Calculations on VTaHfC3 [P3m1] with DFT (PBE) yield a calculated bandgap energy of 0.0 eV.

With r2SCAN meta-GGA, we obtain for HfTaNb2N4 [P2/m] a unit cell dimension a of 5.423 Å, a cell length b of 3.138 Å, a lattice parameter c of 5.444 Å, a crystallographic density Dx of 11.43 g/cm^3, a ⟨dNN⟩ of 2.199 Å and a ∠(a, c) of the conventional cell of 109.4 degrees.

With DFT (PBE), we obtain for SrPbCrNbO6 [F-43m] a crystallographic density Dx of 7.040 g/cm^3, a ⟨dNN⟩ of 2.154 Å, a unit cell dimension a of 7.966 Å and a ⟨dNN⟩ (Pb site, 12-fold coordination) of 2.816 Å.

With DFT (PBEsol), we obtain for Sr2SnNbO6 [P4/mmm] a mean atomic volume of 13 Å³ per atom.